DFT results

crystal, symmetry, system, functional, result
monoclinic RuPSe, P2₁/c, "biaxial ε_∥ = +2.25%, (001) plane", PET-OMat-S (machine-learned potential), lowest ω_opt(Γ) (< 0 if imaginary) 123.9 cm⁻¹
trigonal IrCu₂, P3̄m1, -, r2SCAN, lowest ω_opt(Γ) (< 0 if imaginary) 90.67 cm⁻¹; basal-plane resistivity due to electron-phonon scattering at room temperature 10.60 uOhm cm; ρ_ph(300 K) along c 8.467 uOhm cm; λ_e-ph 0.334; electron mean free path at room temperature 9.700 nm
tetragonal magnesium thioindate, P4̄2m, -, PBEsol, lowest ω_opt(Γ) (< 0 if imaginary) 67.39 cm⁻¹; mean electronic dielectric constant ε_∞ 5.598; n_∞ (orientational average) 2.366
MoPt2, Immm, -0.8% biaxial strain in the (100) plane, PET-OMat-S (machine-learned potential), lowest ω_opt(Γ) (< 0 if imaginary) 102.7 cm⁻¹